Computed values

Crystal	Symmetry	Functional	Result
Pd15CuBeBi7	P1	r²SCAN	volume 18.2 Å³ per atom
CsAsSeS5	Pmn21	r2SCAN+rVV10	share of the equilibrium shape on its main form of face 28 %; flatness of the equilibrium shape 1.01